{"compound": "tetragonal Ba2RuNbO6", "space_group": "P4/mmm, no. 123", "method": "GGA-PBEsol", "E_form [eV atom⁻¹]": -2.54}
{"compound": "monoclinic PbVN2F2", "space_group": "Pm, no. 6", "system": "lattice fixed to that of HfVN2F2", "method": "GGA-PBEsol", "average nearest-neighbor distance ⟨dNN⟩ [angstrom]": 1.942, "average Pb-site bond length (6 nearest neighbors) [angstrom]": 2.290}